Simulation summary

When one impact of a neutral 5 eV Cl atom on one-layer-thick 2D WS2 (incident along the normal, aimed at a point 0.1 Å from the highest W atom, on a line that passes 1.77 Å from S at the top and 1.80 Å from S at the top, slab at 0 K, at the moment of the greatest force on the projectile) is calculated with r2SCAN (remark: not checked against measurements; one trajectory, not a mean), the potential energy (relative to the slab at rest and the projectile far away) is 3.57 eV.